Task: estimate the r2SCAN0 result for I4STl6 (P4/mnc, tetragonal) (after r2SCAN+rVV10 structural relaxation).
Answer: calculated least direct gap 2.86 eV
In experiments on I4STl6 (P4/mnc), the band gap is 2.04 eV (direct).

Task: estimate the revPBE+D3 result for EuGeS4Zn (Fddd, orthorhombic).
Answer: spin moment of Eu 6.70 μB